According to r2SCAN+rVV10//rev-vdW-DF2, the surface reaction CH3CH(CH3)OH* → CH3CH(CH3)O* + H* on the (111) face of iridium at an initial methylcyclopentadienyl (MeCp) coverage of 1.9 nm⁻² (cell cross-section 1.61 nm^2) (remark: the same calculation in rev-vdW-DF2 missed its lab check on clean surfaces' barriers) has an energy barrier for the surface reaction from the adsorbed initial state of 0.55 eV.
According to RPBE//rev-vdW-DF2, the surface reaction CF(ad) → C(ad) + F(ad) on Ru(0001) with coadsorbed iodine at 5.9 atoms/nm² (cell cross-section 1.02 nm^2) has an energy barrier for the surface reaction from the adsorbed initial state of 1.20 eV, a transition-state energy relative to the separately adsorbed products of 1.26 eV and a ΔEa,app (covered − clean), with gas-phase reference states of 0.75 eV.
According to optB88-vdW//rev-vdW-DF2, breakdown of Mo(CH2CHCH2)(CO)2 already adsorbed on molybdenum (111) into Mo(CO)2* and CH2CHCH2* (remark: the same calculation in rev-vdW-DF2 missed its lab check; the barrier may be far too high, as the path may not begin at the reactant's lowest pose) has an energy barrier for the surface reaction from the adsorbed initial state of 0.70 eV.
At the optB88-vdW//rev-vdW-DF2 level, Rh(CH3C(O)CHC(CH2)O)(C2H4)2* → Rh(C2H4)2* + CH3C(O)CHC(CH2)O* on Rh(100) (remark: the same calculation in rev-vdW-DF2 missed its lab check; the barrier may be too low, as DFT didn't follow the whole path; the saddle is mainly another motion than the bond's breaking) shows an energy barrier for the surface reaction from the adsorbed initial state of 0.54 eV.